Within PBE, a V(Sc)^0 center (site 2 of 3) in AlIn2N6Sc3 (space group P4mm, tetragonal) (48-atom cell) (remark: doubtful) is found to have a calculated largest gap near EF of 0.505 eV.
Within PBE+D4, a Ga(Si) center in α-quartz silicon dioxide (1 in 9) is found to have a net μ_spin per cell of 1 Bohr magnetons and a largest local spin magnetic moment μ_spin of 0.197 Bohr magnetons.
Within rev-vdW-DF2, a V(Fe)^0 center in ferric iodide (FeI3) (space group P-31m, trigonal) (24-atom cell) is found to have a mean outward relaxation of the nearest neighbours around the defect of 0.132 Å and a maximum displacement of a host atom from its unrelaxed position of 0.227 Å.
The (100) surface of As2Pd2Sr (space group P4/nmm, tetragonal) (6.7 Å film) was studied in PET-OMAD-S (machine-learned potential), where its surface energy γ equals 0.76 J/m2.
Within r2SCAN, Re2WO9 (space group P-3m1) is found to have a mean density of states in a window of roughly ±0.4 eV centred on EF of 0.186 states/eV per atom.
The (11-20) surface of VSiC2 (space group P3m1) (4.7 Å film) was studied in LDA (remark: doubtful: it includes the strain energy of another functional's geometry), where its surface energy γ equals 2.65 J/m2.
Within PBE, ordered InP0.5Sb0.5 (space group P3m1, trigonal) is found to have a lowest optical-branch frequency at the BZ center (negative for an imaginary mode) of 35.91 cm⁻¹.
The (111) surface of fcc metallic rhodium (4.4 Å film) was studied in PBEsol+SOC, where its DOS at the Fermi level equals 1.710 states/eV per atom.